Formula	System	Theory	Remark	Result
silicon substituted for carbon near the interface of Al₂O₃ with the (0001) face of 4H-SiC	0.5 Å into the 4H-SiC from interface 2, the C face, (000-1), of 4H-SiC against Al2O3, at a site bonded to 1 O + 3 Si, Fermi level at the VBM of 4H-SiC, against Si and graphite	HISS	one site in one model; involves a charge that breaks a bond of the interface's own; not converged with the cell's size; not checked against measurements	formation energy (q = -1) 3.31 eV
SiH2I adsorbed on Ni/Si-terminated NiSi(111) precovered with 2.6 PF3 per nm²	1.16 nm² cell	RPBE//rev-vdW-DF2	the same calculation in rev-vdW-DF2 missed its lab check on clean surfaces	formation energy (gas-phase references: SiH₄, HI, H₂) -0.58 eV; weakening of adsorption relative to the clean surface (positive if weaker) 0.59 eV
atomic Al adsorbed on Al/Sc-terminated Al3Sc(111) precovered with 15.3 Al per nm²	2.03 nm² cell	RPBE//rev-vdW-DF2	the same calculation in rev-vdW-DF2 missed its lab check on clean surfaces; an adsorbed state may be short-lived	E_f vs. bulk Al 0.54 eV
near-interface oxygen vacancy in a-La₂O₃/a-SiO₂	4.9 Å inside amorphous La₂O₃ from interface 1, site with 4 bonds to La, EF set at EV of amorphous La₂O₃, exchange with O₂ molecules	r²SCAN	one site in one model; includes a wider rearrangement of the stack; the carrier is trapped on other atoms nearby; not converged with the cell's size; not checked against measurements	formation energy (q = -1) 8.95 eV
SiH₃SiH₂* on F-precovered Ir(211), 12.8 F nm⁻²	lateral cell area: 1.09 nm²	optB88-vdW//rev-vdW-DF2	the same calculation in rev-vdW-DF2 missed its lab check on clean surfaces; the layer rearranges into a higher form than its reference, and a lower one may exist; an adsorbate has partly split; an adsorbed state may be short-lived	reaction energy of formation from gaseous SiH₄ and gaseous H₂ -1.46 eV
SiCl₂OCH₃ adsorbed on Si-terminated ZrSi₂(021) (c < a < b)	-	rev-vdW-DF2	this method missed its lab check	formation energy w.r.t. CH₄(g), H₂O(g), SiH₄(g), HCl(g) and H₂(g) -2.85 eV
N on Si's site near the interface of pseudomorphic Si0.75Ge0.25 on Si(001)	3.1 Å into the Si0.75Ge0.25 from interface 1, at a site bonded to 4 Si, Fermi level at the VBM of Si0.75Ge0.25, against N2 molecules and Si	HSE06	one site in one model; not checked against measurements	formation energy (q = +1) 1.47 eV; formation energy (q = 0) 1.57 eV; formation energy (q = -1) 2.16 eV
TiO(ads) on TiN(100) with N/Ti termination	-	r2SCAN+rVV10//rev-vdW-DF2	the same calculation in rev-vdW-DF2 missed its lab check	E_form (ref. Ti(s), H₂O(g), H₂(g)) -0.71 eV
Al on Zn's site near the interface of amorphous Al2O3 on amorphous InGaZn4O7	0.0 Å into the amorphous Al2O3 from interface 2, at a site bonded to 3 O, Fermi level at the VBM of amorphous InGaZn4O7, against fcc Al and hcp Zn	HSE06	one site in one model; a hybrid's energy for a metal is a doubtful reference; not checked against measurements	formation energy (q = +1) -4.90 eV
CH₃O adsorbed on the (0001) face of ruthenium already covered with 1.3 cyclopentadienyl ligands per square nanometer	lateral cell area: 1.59 nm²	r2SCAN+rVV10//rev-vdW-DF2	the same calculation in rev-vdW-DF2 missed its lab check on clean surfaces	formation energy (gas-phase references: CH₄, H₂O, H₂) 0.41 eV
Cl interstitial in amorphous In-Ga-Zn-O (In:Ga:Zn = 1:1:4)	at a site where it rests at charge -1 as a chloride ion, with Cl bonded to Zn at 2.43 Å, In at 2.57 Å, Zn at 2.77 Å, Fermi level at the conduction band minimum, against ½Cl2	DD-PBE0	a learned potential made the glass; not checked against measurements; one site in one model; includes a lasting rearrangement of the glass	defect formation energy, q = -1 -1.93 eV
CH₃CCHC(CH₃)O adsorbed on Al/Cu-terminated η2-CuAl(001) (axes b < c < a)	-	rev-vdW-DF2	this method missed its lab check	formation energy (gas-phase references: CH₄, H₂O, H₂) 3.67 eV
O-site F in amorphous Ga-Zn mixed oxide ([Ga]:[Zn] = 5:1)	mean over 3 sites with 3 Ga around the defect's anion, Fermi level at the conduction band minimum, against ½F2 and ½O2	HSE06	a learned potential made the glass; not checked against measurements	defect formation energy, q = +1 0.36 eV
Al(CH₃)₂ adsorbed on (110)-oriented NiAl with Al/Ni termination after predeposition of 22.4 Ni atoms/nm²	lateral cell area: 0.94 nm²	r2SCAN+rVV10//rev-vdW-DF2	the same calculation in rev-vdW-DF2 missed its lab check on clean surfaces; may include the slab's own magnetism; an adsorbed state may be short-lived	E_form (ref. Al(s), CH₄(g), H₂(g)) -0.71 eV; weakening of adsorption relative to the clean surface (positive if weaker) -0.88 eV
CH₂C(C)CH on Al/Cu-terminated θ-CuAl₂(101)	-	RPBE//rev-vdW-DF2	the same calculation in rev-vdW-DF2 missed its lab check	reaction energy of formation from gaseous CH₄ and gaseous H₂ 6.58 eV
O vacancy close to the o-Hf₀.₅Zr₀.₅O₂(100)/a-Al₂O₃ heterointerface	1.3 Å into the amorphous Al2O3 from interface 1, at a site bonded to 3 Al, Fermi level at the VBM of orthorhombic Hf0.5Zr0.5O2, against O2 molecules	HSE06	one site in one model; includes a wider rearrangement of the stack; not converged with the cell's size; a lower structure may be missing; not checked against measurements	formation energy (q = +2) -1.29 eV